Simulation summary

| compound | symmetry | case | method | remark | calculated band-gap energy [eV] | lab value |
|---|---|---|---|---|---|---|
| Pt₁₂Pd₂Au | C2/m, monoclinic | - | DFT (PBE) | - | 0.00 | - |
| tetragonal HfO₂ | - | (100) facet, 7.1 Å slab | HSE03 | - | 5.07 | bulk HfO2 (phase not stated): band gap 5.8 eV |
| BiPO4 | Cmcm | (001) surface, 10.8 Å film | HSE06@PBE | - | 5.41 | bulk BiPO4 (phase not stated): optical gap 4.2 eV (Tauc-type extrapolation, hydrothermal powder, UV-Vis diffuse reflectance) |
| Ba₂Sn | Pnma, orthorhombic | (010) facet, 5.7 Å slab | DFT-LDA | doubtful | 0.49 | - |
| ZnSiN₂ | P3m1, trigonal | (11-20) facet, 7.6 Å slab | HSEsol | - | 2.30 | - |
| In₄Al₂P₃As₃ | Cm, monoclinic | - | TPSS | - | 0.69 | - |
| wurtzite HgS | - | (10-10) facet, 14.7 Å slab | PBE+rVV10L | - | 0.29 | bulk HgS (P3121): band gap 2.0 eV (red form) |
| Zn2PI | R3m | sheet, 2 layers | rev-vdW-DF2 | - | 0.98 | - |
| cubic Li₂S | - | - | HSE06@PBE | - | 4.32 | - |
| NaGe2N3 | Cmc21 | - | PBEsol0 | - | 4.71 | - |
| HfSnS4 | Imma | (110) surface, 7.7 Å film | HSE06@PBE | - | 1.81 | - |
| rocksalt CrN | - | (110) facet, 4.3 Å slab | RPBE | not the ground state | 0.00 | - |